Simulation summary

Task: estimate the DFT-HSE06 result for the point defect Sr_{Ag} in AgTaO₃ (R3̄c) (remark: further charges may be stable).
Answer: (+1/0) defect level above the top of the valence band 3.37 eV and (+1/0) defect level below the bottom of the conduction band 0.00 eV

Q: What does r2SCAN+rVV10 with HSE06 band edges give for Al on Zn's site in AgZnGaTe3 (Cm)?
A: The (+1/0) defect level above the top of the valence band is 0.96 eV and the (+1/0) defect level below the bottom of the conduction band is 0.01 eV.

Task: estimate the DD-RSH-CAM result for the point defect Vac_{O} in KSnO(PO₄) (Pna2₁) (site 4a at 0.24 0.54 0.68).
Answer: (+2/0) defect level above the top of the valence band 4.13 eV, (+2/0) defect level below the bottom of the conduction band 3.67 eV, (0/-1) defect level above the top of the valence band 6.38 eV, (0/-1) defect level below the bottom of the conduction band 1.42 eV, (-1/-2) defect level above the top of the valence band 6.54 eV and (-1/-2) defect level below the bottom of the conduction band 1.26 eV

Task: estimate the DD-RSH-CAM result for the point defect F_{S} in greenockite (CdS).
Answer: (+1/-1) defect level above the top of the valence band 2.66 eV and (+1/-1) defect level below the bottom of the conduction band 0.16 eV

Q: What does DD-RSH-CAM give for the point defect Vac_{S} in ordered AgTe₀.₅S₁.₅ (Cc) (site 4a at 0.26 0.46 0.68) (remark: further charges may be stable)?
A: The (+2/0) defect level above the top of the valence band is 0.66 eV and the (+2/0) defect level below the bottom of the conduction band is 1.92 eV.

Q: What does r2SCAN with HSE06 band edges give for the point defect Hᵢ in Li₂PtH₆ (Fm3̄m)?
A: The (+1/0) defect level above the top of the valence band is 2.58 eV and the (+1/0) defect level below the bottom of the conduction band is 1.32 eV.

Q: What does r2SCAN with HSE06 band edges give for the point defect Vac_{Mg} in ordered Mg₀.₅Zn₀.₅Se₀.₅S₀.₅ (P3m1)?
A: The (-1/-2) defect level above the top of the valence band is 1.92 eV and the (-1/-2) defect level below the bottom of the conduction band is 0.94 eV.

Q: What does DFT-HSE06 give for the point defect N_{O} in NaBaP₃O₉ (P2₁2₁2₁) (site 4a at 0.08 0.4 0.78)?
A: The (0/-1) defect level above the top of the valence band is 2.38 eV and the (0/-1) defect level below the bottom of the conduction band is 5.08 eV.

Task: estimate the DFT-HSE06 result for the (Si_{Zn}–Ag_{Zn}) defect complex in ZnO.
Answer: (+2/+1) defect level above the top of the valence band 0.38 eV and (+2/+1) defect level below the bottom of the conduction band 2.15 eV

Task: estimate the r2SCAN with HSE06 band edges result for the point defect Se_{P} in LaSi₂P₆ (Cmc2₁) (site 8b at 0.21 0.12 0.04).
Answer: (+1/-1) defect level above the top of the valence band 1.18 eV and (+1/-1) defect level below the bottom of the conduction band 0.28 eV

Task: estimate the DFT-HSE06 result for S vacancy in Ba2GeSb4S10 (P42/mbc) (site 16i at 0.02 0.32 0.13) (remark: further charges may be stable).
Answer: (+2/0) defect level above the top of the valence band 0.65 eV and (+2/0) defect level below the bottom of the conduction band 1.20 eV

Q: What does r2SCAN+rVV10 with HSE06 band edges give for the point defect S_{F} in C₁₈H₆F₆N₂O₄ (P2₁/c) (site 4e at 0.33 0.02 0.72)?
A: The (0/-1) defect level above the top of the valence band is 1.83 eV and the (0/-1) defect level below the bottom of the conduction band is 1.57 eV.